Simulation summary

formula & symmetry & system & functional & result \\
\hline
YLu₃Ni₄Sb₄ & P-43m & under 9 GPa pressure & MACE-MPA-0 (machine-learned potential) & volume per atom 19 A^3/atom \\
Ga₄PAs₂Sb & Pm & - & GGA-PBE & formation energy from the elements -0.3 eV atom⁻¹ \\